Calculated properties

formula  space group  system  theory  remark  result
hydroxylated monoclinic HfO2(001), with 7.6 bridging OH per nm², then modified (OH replaced by Cl: 0.9 per nm²)  -  recoil ejection of Cl from the surface, single trajectory, topmost Cl bonded to 2 Hf atoms of the slab and given 6.525 eV of kinetic energy along the outward normal, 1.06 nm² supercell, T = 0 K  r2SCAN molecular dynamics  -  normal kinetic energy of the Cl atom at 8.8 fs 5.96 eV; normal kinetic energy of the Cl atom at 17.8 fs 5.06 eV; normal kinetic energy of the Cl atom at 28.3 fs 4.21 eV; normal kinetic energy of the Cl atom at 38.8 fs 3.60 eV; normal kinetic energy of the Cl atom at 50.8 fs 3.11 eV; normal kinetic energy of the Cl atom at 62.8 fs 2.77 eV
F_O defect in amorphous InGaZnO4 with a low mass density of 5.24 g cm⁻³  -  4-fold O site, pre-defect distances 1.99/2.00 Å to Zn and 2.05/2.16 Å to In  r2SCAN  a learned potential made the glass; not checked against measurements; one site in one model; includes a lasting rearrangement of the glass  reaction energy Er for occupying the vacant O site from ½F2 (charge state going from 0 to +1, electron chemical potential at the CBM, negative if downhill) -4.90 eV; reaction energy Er for occupying the vacant O site from ½F2 (charge state going from +2 to +1, electron chemical potential at the CBM, negative if downhill) -4.74 eV
WSi2  I4/mmm  interstitial B next to a vacancy of W, in a hole beside the vacant site  r2SCAN  -  ΔV_rel, 225-site supercell 4.4 Å³; distance from the point-defect atom to the closest silicon atom 1.96 angstrom; d(B–vac) 2.62 angstrom; QTAIM charge of the B defect atom -2.46 e
hexagonal La2O3  P-3m1  N on O's site, net spin 0 μB at charge +1 and 1 μB at charge 0, in a metastable form at charge +1  HSE06  one charge is never the lowest (negative U); a lower electronic state was found; such values missed their lab check  lattice relaxation energy in charge state +1, starting from the relaxed structure of charge state 0 0.65 eV; Huang–Rhys factor in charge state +1, starting from the geometry of charge state 0 22; effective phonon frequency ħΩ for charge state +1 in the +1/0 configuration coordinate diagram 20 meV; lattice relaxation energy in charge state 0, starting from the relaxed structure of charge state +1 0.77 eV; Huang–Rhys factor in charge state 0, starting from the geometry of charge state +1 26; effective phonon frequency ħΩ for charge state 0 in the +1/0 configuration coordinate diagram 22 meV
non-crystalline In-Zn oxide of metal composition In:Zn = 1:2  -  In atom (bonded to 5 O; 2.95 Å from the defect) at an O vacancy (charge +2; the missing O was bonded to 2 In and 2 Zn; nearest metals Zn at 2.3 Å, Zn at 2.3 Å, In at 2.7 Å, In at 3.0 Å and Zn at 3.0 Å)  LAK on r2SCAN geometries  such values missed their lab check, which had only other elements; a learned potential made the glass  ¹¹⁵In quadrupolar coupling constant C_Q -143 MHz
a Ge vacancy near the interface of GeO2 on Ge(001)  -  0.9 Å into the Ge from interface 1, at a site bonded to 2 Ge + 2 O  HSE06  one site in one model; this method missed its lab check  A_iso(73Ge) of the atom with the highest spin population, q = -3 -126.9 MHz
O migration toward the interior of TiSi at its Si/Ti-terminated (210) facet  -  axes b < c < a, 1.0 O atoms/nm², from its most stable site up to 2.15 Å deep to that 2.15 to 4.3 Å deep  BEEF-vdW + harmonic transition-state theory on rescaled rev-vdW-DF2 geometries and vibrations  not checked against measurements; a host atom moved far off its site  log₁₀[k(200 °C)/s⁻¹] 0.3; log₁₀[k(300 °C)/s⁻¹] 2.5; log₁₀[k(400 °C)/s⁻¹] 4.0
fluorinated rutile TiO2(110), with 5.2 terminal F and 5.2 bridging F per nm²  -  etch step *TiF + *O + HF(g) + H2O(g) → *TiF-F + *O-H + H2O(g) (HF splitting its H-F bond over TiF and O, with H2O as the proton's relay), 1.15 nm² cell  rev-vdW-DF2//r2SCAN+rVV10  not checked against measurements; a better way to the gas may need less; a higher saddle may lie on the way; sensitive to the slab's thickness; the saddle covers only a later part of the step; the surface is metastable, as it has a lower form  Ea,overall (largest rise from any state to a later one, incl. desorption) 1.45 eV
aqueous-phase hydrolysis of the Si-N linkage by H3O⁺ in the SiF3-NHBH2 cluster representing SiBN  -  1 M etchant, 3 more waters treated explicitly, associative channel  ωB97M-V/SMD//B3LYP-D4  this method missed its lab check; probably too high, as the hydronium must stay beside the bond  ΔG(INT3, adduct) vs. separated reactants at 25 °C 41.7 kJ mol⁻¹; free-energy change at 25 °C on going from the separated reactants to the fourth transition state (in which Si–N breaks and H is transferred) 77.4 kJ mol⁻¹; G_rel of the product complex (25 °C, reference: infinitely separated reactants) 4.0 kJ mol⁻¹
amorphous gallium zinc oxide (Ga:Zn = 5:1 in atomic ratio) with interstitial hydrogen  -  N = 174 atoms, sample 5  DD-PBE0 + transition-state theory with r2SCAN prefactors  a learned potential made the glass; the activation energy is too high, to judge by measurements  log10 of the Arrhenius prefactor of the diffusivity in cm²/s for charge +1 between 100 and 400 °C -1.8
the reaction Al(N(CH3)2)3* → Al(N(CH3)2)2* + N(CH3)2* on Al-terminated θ-CuAl2(001) precovered with 2.2 hfac per nm²  -  1.83 nm² cell, hfac: hexafluoroacetylacetonate  r2SCAN+rVV10//rev-vdW-DF2  the same calculation in rev-vdW-DF2 missed its lab check on clean surfaces' barriers; the layer has a lower arrangement that the search missed; the surface itself rearranges; the layer rearranges into a higher form than its reference, and a lower one may exist; the search may have missed a lower arrangement of the layer; it binds differently on the clean surface  transition-state energy relative to that on the clean surface, both referenced to the gas phase 1.75 eV
amorphous In-Ga oxide (In:Ga = 2:1)  -  O atom (bonded to 2 In and 1 Ga; to 3 In and 1 Ga without the defect; 2.10 Å from the defect) at an O vacancy (charge +2; the missing O was bonded to 3 In and 1 Ga; nearest metals Ga at 1.8 Å, In at 2.1 Å, In at 2.1 Å, In at 2.6 Å and Ga at 3.8 Å)  HSE06 on r2SCAN geometries  such values missed their lab check; a learned potential made the glass; includes a lasting rearrangement of the glass  C_Q (e²qQ/h) of ¹⁷O 5.73 MHz
inverse spinel zinc orthostannate  P4_122, no. 91  substitutional Ir on the Sn site (IrSn)  HSE06  -  d_min(Ir–O), q = +2 1.87 angstrom; Δr(Ir) from the lattice site, q = +2 0.02 angstrom; d_min(Ir–O), q = +1 1.91 angstrom; Δr(Ir) from the lattice site, q = +1 0.03 angstrom; d_min(Ir–O), q = 0 1.98 angstrom; Δr(Ir) from the lattice site, q = 0 0.06 angstrom
hexagonal germanium dioxide  -  Y–Y complex (YGe–YGe), most favourable atomic arrangement for each defect charge  HSE06  depends on the cell's size; not checked against measurements  Ω_rel at q = 0 23.0 Å³; rate of change of formation energy with (001) in-plane biaxial tensile strain at charge 0 -72 meV/%; dE_f/dε for uniaxial stress ∥ [100] (ε > 0 in tension, q = 0, min. over orientations) -55 meV/%; dE_f/dε for uniaxial stress ∥ [100] (ε > 0 in tension, q = 0, max. over orientations) 22 meV/%
AlAs  F-43m  recoiling As atom, bonded to 4 Al, 144-atom cell at 0 K, kicked along [0.75 0.4 1], 54° from pointing at a bonded neighbour, on a line that passes 1.4 Å from the As atom 3.8 Å ahead, one trajectory after a recoil of 17.2 eV  r2SCAN  not checked against measurements  stored energy of the relaxed damage 7.93 eV
bilayer of GaSe-type GaInSe2 (Se-In-Ga-Se from the bottom) on SnSe2 in AbC BaaB stacking  -  stacking order: bottom → top, anions: uppercase, in-plane lattices: strained to match  LDA  not checked against measurements  energy relative to AbC AccA stacking 16.28 meV per unit cell; interlayer distance between facing atomic planes 2.928 angstrom; change in electrostatic potential from the bottom vacuum to the top vacuum 268.3 mV; interlayer C-mode frequency (rigid-layer approximation) 13.9 cm-1; LB mode frequency (rigid-layer approximation) 25.2 cm-1
shorted Hf0.5Zr0.5O2-based FeCAP (Pca21 phase, (111) orientation) with Pt(111) electrodes  -  6 cation planes thick, ordered alloy, fcc Pt strained to fit the film, abrupt single-domain model, polarization counted from cubic fluorite, with Al in place of all the outermost cations and 1/2 O removed for each outermost cation at its top interface, polarized toward the top interface  RPBE on r2SCAN+rVV10 geometries  not checked against measurements; an electrode reconstructed  Ez in the film (+z along the out-of-plane polarization) 3.1 MV/cm
substitutional Li on the Cu site in amorphous Cu50Ta50  -  mean across local environments, one per site  PBEsol on r2SCAN geometries  not checked against measurements; a learned potential made the glass; only 1 site gave a value; sites were chosen for an easy hop of the host's atom  migration barrier into a neighboring Cu vacancy 0.60 eV
cubic indium oxide  -  N–Ti complex (NO–TiIn), most favourable atomic arrangement for each defect charge  r2SCAN  not checked against measurements  ε(2+/3+) − Ev 0.31 eV; ∂(ε(+3/+2) − E_VBM)/∂P -38 meV/GPa; ∂(E_CBM − ε(+3/+2))/∂P 72 meV/GPa
gas-phase oxidative addition Ru(cymene) + Si2H6 → Ru(cymene)(SiH3)2  -  cymene: p-cymene  r2SCAN-D4//ωB97X-D3(BJ) (ωB97X-V for some structures)  the same calculation in ωB97M-V missed its lab check on transition metals' reaction enthalpies; a species has a lower, rearranged form; a species is a high-lying triplet, not what would really form  ΔrH(298 K) -197.1 kJ mol⁻¹
intermediate in the gas-phase ligand metathesis ScBr3 + TiCl4 → ScBr2Cl + TiBrCl3  -  spin multiplicity 1, containing both the breaking and the forming bonds  r2SCAN-D4//ωB97X-D3(BJ)  not checked against measurements  enthalpy minus the summed enthalpies of the isolated reactants, all at 298 K -72.5 kJ mol⁻¹
AlN(10-10) with one OH on each surface Al atom and one H on each surface N atom  -  W atom (in F5W; bonded to 5 F, and to O of the surface) of the adsorbed product of the step O-H* + WF6 → O-WF5* + HF, surface concentration Γ = 1.08 nm⁻²  PBEsol ΔSCF on r2SCAN+rVV10 geometries  its lab check passed, but had no case like this; the surface is metastable, as it has a lower form; its calibration, in a metal, may not carry over; the product may have lower forms; less sure, as electrons probably drifted into a level that the hole pulls down; functionals disagree widely; less sure for a transition metal in a compound  binding energy Eb of the tungsten 4f7/2 level with respect to the vacuum level of the surface without adsorbates (calibrated to one measured line) 41.81 eV
cobalt monosilicide (CoSi)  P2_13, no. 198  interstitial S (S_i), preferred site, S from H2S with H2 evolution  RPBE on rescaled r2SCAN geometries  not checked against measurements; the small cell strains the interstitial, raising its energy  E_sol (no ZPE) 6.67 eV; heat of solution with the ZPE correction calculated in r2SCAN 6.62 eV
aqueous cleavage of the Ge-O bond of Ge(GeH3)3-OGeH3 (a cluster model of germanium's native oxide) by H2O2 (keeping its O-O bond)  -  direct reaction in 1 M etchant without forming an adduct, 3 extra explicit solvent waters  ωB97M-V/SMD//B3LYP-D4  this method missed its lab check  ΔG of the reactant complex vs. separated reactants (25 °C) 16.2 kJ mol⁻¹; G_rel of the product complex (25 °C, reference: infinitely separated reactants) 23.7 kJ mol⁻¹